Simulation summary

Task: estimate the DFT (r2SCAN) result for Y3Ni2Sn7 (Cmmm).
Answer: spectral extent of optical hyperbolicity 0.00 eV and average interband ε₂ between 800 and 2500 nm 47

Q: What does hybrid DFT (HSE06) give for Rb3Tl3CaBr8 (R-3m)?
A: The calculated minimum direct energy gap is 4.61 eV, the calculated band gap including spin-orbit coupling is 4.15 eV and the calculated direct band gap with SOC is 4.37 eV.

Task: estimate the DFT (r2SCAN) result for Ca2RuPt3Si4 (P-4m2).
Answer: mean Bader atomic volume of calcium 12.7 Å^3, mean Bader atomic volume of ruthenium 19.8 Å^3, mean Bader atomic volume of platinum 25.3 Å^3 and mean Bader atomic volume of silicon 12.5 Å^3

Q: What does hybrid DFT (HSE06) give for ZnNi3O7 (R-3)?
A: The calculated minimum direct energy gap is 2.71 eV and the calculated band gap including spin-orbit coupling is 2.67 eV.

Q: What does DFT (r2SCAN) give for HfTaN (C2/m)?
A: The density of states at the Fermi level is 0.19 per eV per atom.

Task: estimate the DFT (r2SCAN) result for MgAlSi (P4/nmm).
Answer: Al 3p contribution to N(EF) in states per eV per Al atom 0.24 and Si 3p contribution to N(EF) in states per eV per Si atom 0.24

Task: estimate the r2SCAN+rVV10 result for La6PtTe5 (C2/m).
Answer: La–Pt nearest-neighbor distance 2.96 Å and La–Te nearest-neighbor distance 3.22 Å

Q: What does DFT (r2SCAN) give for NbMoSi (Pnma)?
A: The unscreened Drude ħω_p is 3.83 eV, the minimum unscreened ħω_p over polarizations is 3.32 eV, the lowest plasmon frequency is 21.39 eV, the solar energy absorption of an opaque layer is 41 %, the daylight transmittance of a 10 nm film is 19 % and the spectral extent of optical hyperbolicity is 0.00 eV.

Task: estimate the DFT (r2SCAN) result for CaPdSn4 (P2_1/m).
Answer: average volume per atom 25.0 Å³/atom

Task: estimate the DFT (r2SCAN) result for FeZnSb2 (P-3m1).
Answer: average net Bader charge per Fe atom 0.20 e, average net Bader charge per Zn atom 0.23 e and average net Bader charge per Sb atom -0.22 e

Task: estimate the DFT (r2SCAN) result for YTaNbIr2 (I-4m2).
Answer: average volume per atom 20.4 Å³/atom

Q: What does r2SCAN shifted to the HSE06 gap give for Ag2HfF6 (C2/c)?
A: The long-wavelength refractive index is 1.67, the electronic contribution to the dielectric constant is 2.78, the RI at 589 nm is 1.68, the birefringence Δn at long wavelengths is 0.023, the double refraction for 589 nm light is 0.025 and the Abbe no. is 61.